Task: estimate the PBE+D3(BJ) result for a sheet of Cu3Bi2 (P-3m1) (2 layers).
Answer: mean nearest-neighbor separation 2.548 Å, vertical distance between the top and bottom atoms 11.55 Å and average spacing between neighboring layers 7.226 Å

Task: estimate the optB86b-vdW result for the (111) surface of L12 TiZn3 (Pm-3m) (8.9 Å film) (remark: doubtful: it includes the strain energy of another functional's geometry).
Answer: surface formation energy 1.65 J/m²

Q: What does CHGNet 0.3.0 (machine-learned potential) give for manganese bismuth ruthenium oxide (MnBiRu2O6) (R3, no. 146) (remark: doubtful: it relaxed to a cell whose proportions differ from the given one's by over 8%)?
A: The elastic stiffness c44 is 27.42 GPa, the largest normal-mode wavenumber at the simulation cell's Brillouin-zone center is 502.1 cm-1, the ν_VRH is 0.407, the longitudinal acoustic velocity (polycrystalline average) is 4.611 km s⁻¹, the S-wave velocity of the polycrystalline material is 1.829 km s⁻¹ and the elastic Debye temperature θD is 269.9 K.

Task: estimate the PBE result for a Si2CGe(11-20) slab (P3m1, no. 156) (t_film = 3.5 Å).
Answer: surface formation energy 0.31 J/m²

Task: estimate the PBE result for a two-dimensional crystal of titanium tin sulfide (TiSnS4) (C2/m, no. 12) (1 ML).
Answer: near-Fermi-level density of states (DOS, window half-width ≈ 0.2 eV) 0.133 states/eV per atom

Q: What does revTPSS give for FeCo6 intermetallic (R-3, no. 148)?
A: The near-Fermi-level density of states (DOS, window half-width ≈ 0.4 eV) is 0.960 states/eV per atom, the spin polarisation near the Fermi level is -62.96 % and the maximum atom-resolved spin moment is 2.531 μ_B.

Task: estimate the LDA result for a two-dimensional crystal of ScGe2SbSe5 (P3m1, no. 156) (1 ML).
Answer: conduction-band effective mass 0.40 m_e

Q: What does PBE give for KTlF3 (Fm-3m)?
A: The mean atomic volume is 21.9 Å³/atom.

Q: What does AM05 give for the (11-20) surface of R8 Si (R-3) (11.8 Å film, hydrogen-capped)?
A: The E_vac − E_VBM is 4.43 eV.

Q: What does PET-OMat-S (machine-learned potential) give for a neutral sulfur vacancy in a sheet of WSSe (36-atom supercell, referenced to the pure elements)?
A: The energy of formation is 3.27 eV.

Task: estimate the PBE result for a neutral Te vacancy (site 1 of 3) in a sheet of PtSeTe (36-atom cell).
Answer: work function Φ 4.99 eV

Q: What does PBE give for SnSi5Ge6 (Pm)?
A: The formation energy from the elements is 0.06 eV atom⁻¹.